Calculated properties

DFT (PBEsol) run on VNi₅ [F4̄3m] finished: formation energy per atom = -0.04 eV atom⁻¹